- fluorinated monoclinic ZrO₂(1̄11) surface at a F coverage of 18.0 nm⁻², reaction Zr* + pyridine(g) → Zr(py)* (py = pyridine) at a top Zr atom (originally bonded to 6 F; already out on the surface, 6.4 Å from its lattice site), 1.33 nm² cell of a rebuilt version of the surface: ωB97M-V//r2SCAN+rVV10 (remark: not checked against measurements; includes a rearrangement of the surface; the surface has many rebuilt forms, and lower ones may exist; the surface is metastable, as it has a lower form) reaction energy of the ligand's uptake -1.82 eV
- SnF4(001), reaction SnH2* + F* + SiH4(g) → SnH3* + SiH3F(g) at a top Sn atom (originally bonded to 6 F), 1.65 nm² cell: rev-vdW-DF2//r2SCAN+rVV10 (remark: not checked against measurements; a state may be metastable) reaction energy of the ligand's uptake -0.15 eV
- adatom-bearing Ni(111), reaction Ni(HCOO)* + HCOOH(g) → Ni(HCOO)2* + 0.5 H2(g) at the added Ni atom (originally bonded to 3 Ni), 1.30 nm² surface cell: rev-vdW-DF2//r2SCAN+rVV10 (remark: not checked against measurements; a state may be metastable) reaction energy of the ligand's uptake -0.73 eV
- a-SiO₂ with 1.4 free OH/nm², reaction Si(Me2amd)* + H(Me2amd)(g) → Si(Me2amd)2* + H* (on O) (Me2amd = N,N'-dimethylacetamidinate) at a top Si atom (originally bonded to 4 O), 1.45 nm² surface cell: HSE06-D3(BJ)//r2SCAN+rVV10 (remark: not checked against measurements; a state may be metastable; another Si also takes a fifth neighbour, which the equation doesn't show; one patch of a glass that a learned potential made; the site is in a strained three-membered ring; the surface is metastable, as it has a lower form) reaction energy of the ligand's uptake -0.10 eV
- NiCl₂(101̄4) plus one NiCl₂ unit, reaction Ni(THF)* + THF(g) → Ni(THF)2* at the added Ni atom (originally bonded to 4 Cl), 1.44 nm² surface cell: ωB97M-V//r2SCAN+rVV10 (remark: not checked against measurements) reaction energy of the ligand's uptake -1.21 eV
- LaCl₃ (101̄0), reaction La(CF3COO)* + Cl* + CF3COOH(g) → La(CF3COO)2* + HCl(g) at a top La atom (originally bonded to 8 Cl), 1.96 nm² surface cell: RPBE//r2SCAN+rVV10 (remark: not checked against measurements) reaction energy of the ligand's uptake 0.33 eV
- amorphous GaF3, reaction Ga(Me2amd)* + F* + H(Me2amd)(g) → Ga(Me2amd)2* + HF(g) (Me2amd = N,N'-dimethylacetamidinate) at a top Ga atom (originally bonded to 5 F), 1.39 nm² cell: ωB97M-V//r2SCAN+rVV10 (remark: not checked against measurements; one site of one small amorphous model) reaction energy of the ligand's uptake -0.43 eV
- SrF₂ (111), reaction Sr* + F* + SiBr4(g) → SrBr* + SiFBr3(g) at a top Sr atom (originally bonded to 7 F), 1.29 nm² surface cell: r2SCAN+rVV10 (remark: not checked against measurements) reaction energy of the ligand's uptake -0.86 eV